First-principles data

| Formula | Space group | System | Method | Remark | Result |
|---|---|---|---|---|---|
| MgCdSn2Sb4 | I-4 | - | HSE06 hybrid DFT | - | calculated lowest direct bandgap 0.558 eV; reciprocal of the direction-averaged inverse hole effective mass 0.095 m_e |
| VMnIrRh | Pmmm | - | r2SCAN meta-GGA | doubtful | wavenumber of the lowest-lying optical phonon at the Brillouin zone centre (negative if imaginary) 136.3 cm-1 |
| NiAgIn4 | P4/mmm | - | r2SCAN+rVV10 | - | electronic DOS in a window of about ±0.2 eV centered on the Fermi energy 0.344 states/eV per atom |
| Cd2V3O8 | C2/m | - | PET-OMat-S (machine-learned potential) | - | cell volume per atom 12.4 Å3/atom |
| Cr5Mo4Fe | P4/mmm | - | r2SCAN meta-GGA | doubtful | enthalpy of formation 0.26 eV per atom |
| Ta8Ru3In | P4/mmm | - | HSE06 hybrid DFT | without LO-TO splitting | highest optical phonon frequency at Γ 212 cm-1 |
| YZr2Co3 | P4/mmm | - | DFT-LDA | doubtful | magnetic moment 0.00 Bohr magnetons per atom |
| Co2AgNi5 | P2 | +0.75% biaxial strain in the (001) plane | r2SCAN meta-GGA | - | cell volume per atom 11.6 Å3/atom |
| In3Ga4P6As | R3m | - | r2SCAN meta-GGA | - | lattice parameter a 4.011 Å; c 69.07 Å; ρ_calc 4.576 g/cm3; average nearest-neighbor distance ⟨dNN⟩ 2.420 Å |
| CuWO3F2 | P2_1/m | - | HSE06 hybrid DFT | - | magnetic moment 0.14 Bohr magnetons per atom |
| Sc2InS | P6_3/mmc | - | DFT (PBEsol) | - | enthalpy of formation -1.26 eV per atom |
| Ag2O3 (silver sesquioxide) | Fdd2 | +3.38% shear deformation between [010] and [001] | r2SCAN meta-GGA | - | calculated lowest direct bandgap 0.797 eV |